{"compound": "zirconium(IV) silicate", "space_group": "I41/amd, No. 141", "system": "Mo_{Zr}", "method": "HSE06", "shortest Mo–O separation, defect charge -1 [Å]": 2.10, "Δr(Mo) from the lattice site, q = -1 [Å]": 0.34, "shortest Mo–O separation, defect charge -2 [Å]": 2.18, "Δr(Mo) from the lattice site, q = -2 [Å]": 0.02}
{"compound": "monoclinic zirconium(IV) oxide", "space_group": "P21/c, No. 14", "system": "Mo_{i}", "method": "r2SCAN", "shortest Mo–O separation, defect charge -2 [Å]": 2.15}